Computed values

Q: What does HSE06 on r²SCAN+rVV10 geometries give for a 6-layer stack of MoS2 in AbA BcB AbA BcB AbA BcB stacking (sites lettered from the bottom, anions in capitals) (remark: not checked against measurements)?
A: The fraction of the CBM state localized on layer 5 from the bottom is 50 % and the fraction of the CBM state localized on layer 6 from the bottom is 0.00 %.